Cr in Im-3m was studied in hybrid DFT (HSE06), where its D(E) averaged from about 0.4 eV below to about 0.4 eV above E_F equals 0.430 states/eV per atom.